Calculated properties

SnGeSb4Te8, two-dimensional crystal, +2% uniaxial strain along the shortest lattice vector; rev-vdW-DF2; hole mass (harmonic mean over directions): 0.434 m_e
AlInGa2O6 in R3, #146; LDA (remark: doubtful: it includes the strain energy of another functional's geometry); formation energy: -2.33 eV per atom
PbGa in Pm-3m; SCAN; volume: 25.0 Å³ per atom
Mo6TlTe8 in R-3, #148; GGA-PBE; density of states within about 0.4 eV of the Fermi level: 0.412 states/eV per atom
Pd3Ag3Sn2 in P4mm, at 10 GPa; GGA-PBE; density of states within about 0.2 eV of the Fermi level: 0.357 states/eV per atom
Co2Ag3Cu in P2/m, #10; PET-OMat-S (machine-learned potential) (remark: without LO-TO splitting); highest zone-center phonon: 211 cm⁻¹
RbAgAu6S4 in Cm, #8, +1% [010] uniaxial strain; GGA-PBE; calculated band gap: 0.88 eV
Sc2InN3 in P4/mmm; GGA-PBEsol (remark: doubtful: the gap is so narrow that the bands may be inverted); hole mass (harmonic mean over directions): 0.506 m_e